At the GGA-PBEsol level, WRuAl$_{2}$ in P4/mmm shows a density of states within about 0.2 eV of the Fermi level of 0.726 states/eV per atom, a mean Fermi velocity of 4.531 10⁵ m/s, an elastic constant C11 of 289.6 GPa, an elastic constant C12 of 192.2 GPa, an elastic constant C13 of 166.7 GPa and an elastic constant C33 of 255.8 GPa.
According to OFR2, cubic Ti$_{3}$Sb has a density of states within about 0.2 eV of the Fermi level of 1.645 states/eV per atom.
According to r²SCAN, ZrPdAl in P6$_{3}$/mmc (on the lattice of ZrNiAl) has a density of states within about 0.2 eV of the Fermi level of 0.392 states/eV per atom, a Drude plasma energy (mean over directions) of 4.796 eV, a Drude plasma energy (in the basal plane) of 4.095 eV, a Drude plasma energy (along c) of 5.956 eV, a resistivity times mean free path, ρλ (mean over directions) of 13.43 10⁻¹⁶ Ω m² and a resistivity times mean free path, ρλ (in the basal plane) of 17.53 10⁻¹⁶ Ω m².
According to GGA-PBEsol, B2 rhodium aluminide in Pm$\bar{3}$m (-2% biaxial strain in the (110) plane) has a density of states within about 0.2 eV of the Fermi level of 0.296 states/eV per atom, a mean Fermi velocity of 5.332 10⁵ m/s, an energy relative to the unstrained cell of 14.08 meV/atom and a mean in-plane stress, positive in tension of -9.016 GPa.
At the LDA level, BaLuTe$_{2}$ in R$\bar{3}$m (on the lattice of BaLaTe2) shows a density of states within about 0.2 eV of the Fermi level of 0.490 states/eV per atom and a mean Fermi velocity of 5.336 10⁵ m/s.
According to GGA-PBEsol, BaPtGe$_{3}$ in I4mm has a density of states within about 0.2 eV of the Fermi level of 0.331 states/eV per atom.
According to r²SCAN+SOC, In4AsBi3 in R3m has a density of states within about 0.2 eV of the Fermi level of 0.071 states/eV per atom.
According to LDA, TaCuZn$_{2}$ in P4/mmm has a density of states within about 0.2 eV of the Fermi level of 0.362 states/eV per atom and a mean Fermi velocity of 6.921 10⁵ m/s.
According to WC, Ta$_{2}$MoLi in P4/mmm has a density of states within about 0.2 eV of the Fermi level of 0.812 states/eV per atom and a mean Fermi velocity of 3.694 10⁵ m/s.
According to PBEsol+D3(BJ), BaCaGeBi in Pmmm (on the lattice of BaCaSnBi) has a density of states within about 0.2 eV of the Fermi level of 0.560 states/eV per atom and a mean Fermi velocity of 6.884 10⁵ m/s.
According to r²SCAN+SOC, CaMg$_{6}$Y in P$\bar{6}$m2 has a density of states within about 0.2 eV of the Fermi level of 0.687 states/eV per atom.
According to HSE06, BaCdGe in P6$_{3}$/mmc (on the lattice of BaAuGe) has a density of states within about 0.2 eV of the Fermi level of 0.219 states/eV per atom.
At the WC level, B2 RhGa in Pm$\bar{3}$m shows a density of states within about 0.2 eV of the Fermi level of 0.433 states/eV per atom and a mean Fermi velocity of 4.648 10⁵ m/s.
According to HSE06, HfSn$_{2}$ in Cmcm has a density of states within about 0.2 eV of the Fermi level of 0.292 states/eV per atom.
At the HSE06 level, Sc$_{2}$TiNbGe$_{2}$ in P$\bar{4}$m2 shows a density of states within about 0.2 eV of the Fermi level of 0.513 states/eV per atom.
According to GGA-PBEsol, Ti$_{4}$InGeN$_{2}$ in P$\bar{6}$m2 has a density of states within about 0.2 eV of the Fermi level of 0.528 states/eV per atom, a shear modulus (Hill average) of 91.20 GPa, a Young's modulus (Hill average) of 231.2 GPa, an elastic constant C11 of 263.1 GPa, an elastic constant C12 of 101.2 GPa and an elastic constant C13 of 122.8 GPa.
At the optB88-vdW level, Mg$_{2}$Hf$_{2}$Ti in I4/mmm shows a density of states within about 0.2 eV of the Fermi level of 0.690 states/eV per atom.
At the r²SCAN+rVV10 level, CrNi4 in I4/m (on the lattice of MoNi4) shows a density of states within about 0.2 eV of the Fermi level of 1.300 states/eV per atom.
At the LDA level, NiB4 in R-3m (-1% biaxial strain in the (0001) plane) shows a density of states within about 0.2 eV of the Fermi level of 0.169 states/eV per atom, an energy relative to the unstrained cell of 1.986 meV/atom and a mean in-plane stress, positive in tension of -4.363 GPa.
According to LDA, Ti3Pt in Pm-3n (at 4.5 GPa) has a density of states within about 0.2 eV of the Fermi level of 1.148 states/eV per atom.
According to GGA-PBEsol, SrRhSi in P4/nmm has a density of states within about 0.2 eV of the Fermi level of 0.510 states/eV per atom, a shear modulus (Hill average) of 32.66 GPa, a Young's modulus (Hill average) of 76.78 GPa, an elastic constant C11 of 138.1 GPa, an elastic constant C12 of 51.67 GPa and an elastic constant C13 of 19.50 GPa.
At the LDA level, WMoIrAl in Pmmm shows a density of states within about 0.2 eV of the Fermi level of 0.480 states/eV per atom.
At the HSE06 level, Sc$_{3}$NiCu$_{2}$ in Cmmm (+3% biaxial strain in the (001) plane, other dimensions held) shows a density of states within about 0.2 eV of the Fermi level of 0.511 states/eV per atom, an energy relative to the unstrained cell of 19.91 meV/atom and a mean in-plane stress, positive in tension of 5.941 GPa.
According to HSE06, Y$_{4}$AgIn in P4/mmm has a density of states within about 0.2 eV of the Fermi level of 1.036 states/eV per atom.
At the r²SCAN level, Al4N3Sb in Pmm2 shows a density of states within about 0.2 eV of the Fermi level of 0.120 states/eV per atom.
At the HSE06 level, TaVWRu in P4mm (-3% uniaxial strain along [110]) shows a density of states within about 0.2 eV of the Fermi level of 0.274 states/eV per atom, a mean Fermi velocity of 4.326 10⁵ m/s, an energy relative to the unstrained cell of 13.47 meV/atom and a uniaxial stress, positive in tension of -9.200 GPa.
According to r²SCAN+D3(BJ)-ATM, kotulskite (PdTe) in P63/mmc has a density of states within about 0.2 eV of the Fermi level of 0.508 states/eV per atom, a mean Fermi velocity of 5.830 10⁵ m/s, a Drude plasma energy (mean over directions) of 5.649 eV, a Drude plasma energy (in the basal plane) of 5.102 eV, a Drude plasma energy (along c) of 6.611 eV and a resistivity times mean free path, ρλ (mean over directions) of 10.18 10⁻¹⁶ Ω m².
At the HSE06 level, MgAu$_{5}$Al in P4/mmm shows a density of states within about 0.2 eV of the Fermi level of 0.284 states/eV per atom.
According to AM05, Sr$_{2}$CuZn in R3m has a density of states within about 0.2 eV of the Fermi level of 0.566 states/eV per atom and a mean Fermi velocity of 5.813 10⁵ m/s.
According to r²SCAN, V$_{3}$C$_{2}$N in Immm has a density of states within about 0.2 eV of the Fermi level of 0.610 states/eV per atom.
At the r²SCAN level, Sc$_{3}$TiN$_{4}$ in Cmmm shows a density of states within about 0.2 eV of the Fermi level of 0.179 states/eV per atom.
At the WC level, Ti$_{2}$TaC$_{2}$ in C2/c shows a density of states within about 0.2 eV of the Fermi level of 0.461 states/eV per atom.